{"formula": "HgBiAs (mercury bismuth arsenide)", "sg": "Cmcm", "xc": "r²SCAN+rVV10", "width of the hyperbolic region [eV]": 0.43, "average imaginary part of the interband relative permittivity (800–2500 nm)": 84}